Simulation summary

- C dangling bond back-bonded to three Si atoms near the interface of SiO2 on the polar (0001) and (000-1) faces of 4H-SiC, 0.8 Å into the 4H-SiC from interface 2, the C face, (000-1), of 4H-SiC against SiO2, total charge 0, reaction: C• + HF → C-F + H: LC-ωPBE (remark: one path at one site in one model; not checked against measurements) E_a,fwd 3.07 eV, reverse activation energy 1.19 eV, energy change of the reaction (products minus reactants) 1.88 eV
- the aqueous conversion of [Co(C3H2O4)(OH)(H2O)3]⁻ (octahedral, quartet, ligand bound by 2 carboxyl O) to [Co(C3H2O4)(OH)(H2O)]⁻ (tetrahedral, quartet, ligand bound by 2 carboxyl O), balanced by liquid water; ligand, in any protonation state: malonate: PBE0-D3(BJ)/SMD//B3LYP-D4 with no outer waters (remark: not checked against measurements) standard ΔG at 25 °C -20.2 kJ mol⁻¹
- β-trisilicon tetranitride, pair made of a Si-on-N antisite and a N monovacancy, on the N site with 3 Si neighbours at a mean 1.74 Å and the N site with 3 Si neighbours at a mean 1.74 Å, net spin 0 μB at charge -2 and 1 μB at charge -3: DD-r²SCAN (remark: such values missed their lab check) vertical emission energy for radiative electron capture at charge state -2 0.10 eV, vertical photoionization energy for electron emission from charge state -3 1.71 eV, vertical transition energy for radiative hole capture, initial charge state -3 5.24 eV, vertical excitation energy from the VBM to the defect level, initial charge state -2 6.85 eV
- intralayer interstitial S in free-standing monolayer WS2 (2H phase): HSE06 hybrid DFT (remark: the same atoms are lower as another defect; the spin is unsure; such sites, shapes and spins missed their lab check) total spin magnetization for charge state -1 3 Bohr magnetons